DFT results

r2SCAN gives a Li(Cd) center in alpha-CdP2 (1 in 8) a lattice constant a of 9.867 Å, a lattice constant b of 5.423 Å, a lattice constant c of 5.205 Å, a mean distance from the doped site to its 4 nearest neighbours of 2.511 Å and a change in volume per atom of -0.793 %.